compound & symmetry & case & functional & longest distance from Nb to its first shell of neighbours [Å] & strain normal to the (001) plane [%] \\
\hline
Nb3W3C5 & Cm & -0.8% biaxial strain in the (001) plane & r²SCAN & 2.267 & 0.632 \\